| Crystal | System | Theory | Remark | Result |
|---|---|---|---|---|
| Ga vacancy with added 2 H near the interface of amorphous SiO2 on amorphous InGaZnO4 (model 2) | in the amorphous InGaZnO4, 2.4 Å away from interface 1 | HSE06 hybrid DFT | one site in one model; the defect moves or rebonds away from this site; includes a wider rearrangement of the stack; not checked against measurements | binding energy (positive if bound) relative to 2 free H atoms (charge 0 before and after) 7.98 eV; binding energy (positive if bound) relative to 2 free H atoms (charge -1 before and after) 9.04 eV; binding energy (positive if bound) relative to 2 free H atoms (Fermi level at the CBM of amorphous InGaZnO4) 7.63 eV |
| CH3CH(CH3)OH adsorbed on Rh(111) precovered with 9.9 CO per nm² | 1.01 nm² cell | rev-vdW-DF2 | - | shortest bond from adsorbate O to surface Rh 2.26 Å; longest C-C bond length within the adsorbate 1.52 Å; C-O bond length within the adsorbate 1.49 Å |